Calculated properties

CCSD(T)//ωB97X-D3(BJ) predicts that electron-impact dissociative attachment of TaFCl4 gas forming TaCl4 and F⁻ (remark: not checked against measurements) has a 0 K thermochemical threshold energy of 2.02 eV.
CCSD(T)//ωB97X-D3(BJ) predicts that the gas-phase dissociative electron attachment e⁻ + InCl3(NCMe) → InCl3⁻ + MeCN (NCMe: acetonitrile) (remark: not checked against measurements) has a 0 K thermochemical threshold energy of -1.46 eV.